Computed values

PBEsol gives AgLuS2 (I4_1md, No. 109) (P = 3 GPa) a calculated Eg of 0.8 eV.
rVV10 predicts that C6H2F4O2 (P2_1/c, No. 14) (P = 3 GPa) has an electron effective mass of 0.59 m0.
r²SCAN+D3(BJ) gives WSnS2Se2 (R3m) a density of states N(E) averaged over approximately EF ± 0.2 eV of 0.137 states/eV per atom.
r2SCAN gives KP2TlZn2 (P-3m1, No. 164) a hole effective mass mh* harmonically averaged over directions of 0.225 m0, a Hill shear modulus of 29.39 GPa, a Young's modulus (Voigt–Reuss–Hill average) of 72.42 GPa, a single-crystal elastic constant C11 of 125.2 GPa and a single-crystal elastic constant C12 of 39.77 GPa.
HSE06+D3 predicts that GeSb2Se6Si (R3, No. 146) has a mean atomic volume of 27 Å³/atom.
MACE-MPA-0 (machine-learned potential) predicts that Co4Fe5Ni (P4/m, No. 83) (+3% [100]/[001] shear strain) has an E_strain of 4.611 meV/atom and a shear stress σs of 4.217 GPa.
PBEsol gives NiGe (nickel germanide) (P2_13, No. 198) a density of states N(E) averaged over approximately EF ± 0.2 eV of 0.426 states/eV per atom, a Hill shear modulus of 39.27 GPa, a Young's modulus (Voigt–Reuss–Hill average) of 108.7 GPa, a single-crystal elastic constant C11 of 197.6 GPa, a single-crystal elastic constant C12 of 135.4 GPa and a single-crystal elastic constant C44 of 45.88 GPa.
HSE06 gives Cu5Rh (R32, No. 155) a density of states N(E) averaged over approximately EF ± 0.2 eV of 0.302 states/eV per atom.
LDA predicts that CrTaTi (Imma, No. 74) (remark: doubtful: it includes the strain energy of another functional's geometry) has a formation energy per atom of 0.0 eV per atom.
rVV10 gives Fe2MnNi (Fm-3m) (on the lattice of Fe2MnPt) a calculated Eg of 0.0 eV.
EAM (force field) gives NiPt2Ta (I-4m2, No. 119) a Hill shear modulus of 44.43 GPa, a Young's modulus (Voigt–Reuss–Hill average) of 125.1 GPa, a relative total energy (Pmmn phase taken as zero) of 21.67 meV/atom, a νH of 0.408, a vL (polycrystal) of 3.980 km s⁻¹ and a polycrystalline transverse sound velocity of 1.569 km s⁻¹.
GLLB-SC predicts that C6H14F2N2O10Sn2 (P-1, No. 2) (P = 1 GPa) (remark: doubtful) has a hole effective mass mh* harmonically averaged over directions of 2.550 m0.
AM05 gives Mg2N3P (Cmc2_1, No. 36) (uniaxial [010] strain of -2.4%) a calculated min. direct gap of 4.423 eV.
PBEsol+DMFT predicts that L12 Fe3Ga (uniaxial [111] strain of -0.75%) has a largest long-lived d-shell local moment in the paramagnetic state of 1.643 μ_B and a largest equal-time local magnetic moment of any d shell of 2.251 μ_B.
r²SCAN+D3(BJ)-ATM predicts that carbon dioxide-III has a relative total energy (P42/mnm phase taken as zero) of -0.47 meV/atom.
r2SCAN predicts that As3La3P2SbSc3 (Cm, No. 8) has a density of states N(E) averaged over approximately EF ± 0.4 eV of 0.138 states/eV per atom.
Measurements on MnB2 (P6/mmm) find a saturation moment per atom of 0.0833 μB (AlB2 type, bulk magnetic measurements). r²SCAN+SOC predicts that AlB2-type manganese diboride (remark: not the ground state) has a net magnetic moment μ of 1.0 μB/atom.
HSE06+D3 predicts that BiF5N2 (Immm, No. 71) (biaxially strained by -1.5% in the (100) plane) has a mean atomic volume of 18 Å³/atom.
PBEsol gives AuBaMg (P4/nmm, No. 129) a density of states N(E) averaged over approximately EF ± 0.2 eV of 0.729 states/eV per atom, a Hill shear modulus of 10.66 GPa, a Young's modulus (Voigt–Reuss–Hill average) of 28.03 GPa, a single-crystal elastic constant C11 of 52.13 GPa, a single-crystal elastic constant C12 of 27.10 GPa and a single-crystal elastic constant C13 of 22.03 GPa.
r2SCAN predicts that CuO6SeSr2 (I4/m, No. 87) has a ρ of 5.861 g/cc, an average nearest-neighbor distance of 1.990 Å, a lattice constant a of 5.313 Å, a c-axis lattice parameter of 8.304 Å and an average Se-site bond length (6 nearest neighbors) of 1.824 Å.
PBEsol gives Hf2O6PbSr (Imm2, No. 44) (biaxially strained by +0.75% in the (100) plane) an onset energy of strong light absorption (abs. coeff. 10/μm) of 3.877 eV, a reflectance R at λ = 589 nm of 17.98 %, a 589 nm refractive index of 2.473, an extinction coefficient k at 589 nm of 0.000, a 193 nm refractive index of 2.175 and an extinction coefficient k at 193 nm of 1.911.
WC gives CaC2 (calcium carbide) (P4_2/mnm, No. 136) a calculated Eg of 1.9 eV.
PET-OMat-S (machine-learned potential) predicts that Pb3PdSr (I4mm, No. 107) has an incompressibility of 43 GPa.
PET-MAD-S 1.6 (machine-learned potential) gives Mg2Hg3Se5 (I-4m2) a mean atomic volume of 28 Å³/atom.